Simulation summary

Compound & Space group & Functional & Lowest optical phonon at the zone centre (negative if imaginary) [cm⁻¹] \\
\hline
YTaAl & P4/nmm & PET-OMAD-S (machine-learned potential) & 104.4 \\
Mg$_2$Sc$_3$Pd$_4$ & P-3m1, #164 & DFT-PBEsol & 58.14 \\
MnAlSi & I4mm, #107 & PET-OMat-S (machine-learned potential) & 291.5 \\
Y2Ag2Sn & P4/mbm & DFT-PBEsol & 60.51 \\
Y$_3$Sc$_2$AlN$_6$ & C2/m, #12 & PET-OMat-S (machine-learned potential) & 92.25 \\
Ta$_4$Ir$_5$Zn & P4/mmm, #123 & DFT-PBEsol & 47.18 \\
Fe$_2$CoNi$_4$ & R3m, #160 & PET-OMat-S (machine-learned potential) & 53.49 \\
Au6In2Sn & C2/m & PET-OMat-S (machine-learned potential) & 13.82 \\
Cd$_2$HgSeTe$_2$ & Cmc2$_1$, #36 & DFT-PBEsol & 22.90 \\
YAuBi$_2$ & P4/nmm, #129 & PET-OMat-S (machine-learned potential) & 31.63 \\
In$_2$Ga$_2$SSe$_3$ & Pm, #6 & rev-vdW-DF2 & 45.57 \\
Ti$_2$CSb & P6$_3$/mmc, #194 & DFT-PBEsol & 80.18 \\
PtPdNi$_2$ & R-3m, #166 & DFT-PBEsol & 35.30 \\
FePt$_2$Ni & I-4m2, #119 & EAM (force field) & 125.7 \\
Mg$_2$GeSe$_4$ & I-42m, #121 & PET-OMat-S (machine-learned potential) & 59.72 \\
In$_5$P$_3$As$_2$ & C2, #5 & SevenNet-l3i5+D3(BJ) (machine-learned potential) & 69.44 \\
Hf$_4$InSn & P4/mcc, #124 & SevenNet-0 (machine-learned potential) & -29.64 \\
NbCrP & P-62m, #189 & MACE-MPA-0 (machine-learned potential) & 142.5 \\
Zr$_4$AgZn & P4/mmm, #123 & MACE-MPA-0 (machine-learned potential) & 74.29 \\
SnSi$_3$C$_2$Ge$_2$ & P3m1, #156 & DFT-PBEsol & 63.62 \\
KGeF$_3$ & P2$_1$/m, #11 & DFT-PBEsol & 44.34 \\
Zr$_2$VFe$_3$ & P6$_3$/mmc, #194 & DFT-PBEsol & 81.11 \\
Mg$_4$CuZn & I422, #97 & PET-MAD-S 1.6 (machine-learned potential) & 129.8 \\
Zr$_3$Zn$_2$O & P4$_1$32, #213 & DFT-PBEsol & 97.89 \\